Computed values

HSE06 run on La4FeSb2Se10 in Pbcm finished: calculated Eg = 1.7 eV
HSE06 run on ordered In0.5Al0.5Se in P-1, #2 finished: calculated Eg = 1.1 eV
HSE06 run on Eu(NH3)(BH4)2 in Pnma finished: calculated Eg = 3.7 eV
HSE06 run on Na2W2O7 in Cmc21, #36 finished: calculated Eg = 3.6 eV
HSE06 run on C13H13ClN2O in P-1, #2 finished: calculated Eg = 2.5 eV
HSE06 run on Cs4Pr6C2I13 in I41/amd (remark: 4f levels left out) finished: calculated Eg = 0.3 eV
r2SCAN run on CaCuZn6 in P4/mmm, #123 finished: calculated Eg = 0.0 eV
HSE06 run on AsOF3 in P1 finished: calculated Eg = 5.9 eV
r2SCAN run on CaGe2 in P-3m1, #164 finished: calculated Eg = 0.0 eV
HSE06 run on TlGaO2 in Ima2, #46 finished: calculated Eg = 3.3 eV
HSE06 run on LiCd2GaS4 in I-42m, #121 finished: calculated Eg = 3.1 eV
r2SCAN run on Mg6PdSb2 in P-62m finished: calculated Eg = 0.0 eV
GW (G₀W₀@r²SCAN) run on aluminate sodalite Sr4Al6WO16 in I-43m, #217 finished: calculated Eg = 6.6 eV
HSE06 run on RaLa2CoS5 in I4/mcm finished: calculated Eg = 2.5 eV
HSE06 run on GeO in Imm2, #44 finished: calculated Eg = 3.2 eV
r²SCAN+rVV10 run on K3CeU3Se8 in R-3m, #166 finished: calculated Eg = 0.0 eV